First-principles data

DFT-PBEsol gives tetragonal Fe-Pd-Zn compound Fe₂Pd₃Zn (P4/mmm) a density of states within about 0.2 eV of the Fermi level of 0.540 states/eV per atom, a spin polarisation near the Fermi level of -50.11 %, a shear modulus (Hill average) of 80.44 GPa, a Young's modulus (Hill average) of 210.6 GPa, an elastic constant C11 of 315.3 GPa and an elastic constant C12 of 85.14 GPa.

r²SCAN+SOC gives TiVMo6 (P4/mmm) a density of states within about 0.2 eV of the Fermi level of 0.559 states/eV per atom.

DFT (LDA) predicts that V2MoRu (Fm-3m) (on the lattice of Nb2MoRu) has a density of states within about 0.2 eV of the Fermi level of 0.679 states/eV per atom.

OFR2 gives trigonal ZrVNb₂N₄ (zirconium vanadium niobium nitride) (P3m1) (on the lattice of ZrTaNb2N4) a density of states within about 0.2 eV of the Fermi level of 0.283 states/eV per atom.

OFR2 gives Ti (Fddd) a density of states within about 0.2 eV of the Fermi level of 2.024 states/eV per atom and a mean Fermi velocity of 2.287 10⁵ m/s.

AM05 gives orthorhombic Ta-W-Mo compound TaW₃Mo₄ (Pmmm) (-1.5% biaxial strain in the (100) plane) a density of states within about 0.2 eV of the Fermi level of 0.507 states/eV per atom.

r²SCAN+SOC gives tetragonal Y-Au-In-Al compound YAuInAl₄ (P4/mmm) a density of states within about 0.2 eV of the Fermi level of 0.278 states/eV per atom.

DFT-PBEsol gives orthorhombic TiGaSi (titanium gallium silicide) (Cmcm) (+2.4% biaxial strain in the (001) plane, other dimensions held) a density of states within about 0.2 eV of the Fermi level of 0.532 states/eV per atom, an energy relative to the unstrained cell of 14.24 meV/atom and a mean in-plane stress, positive in tension of 6.061 GPa.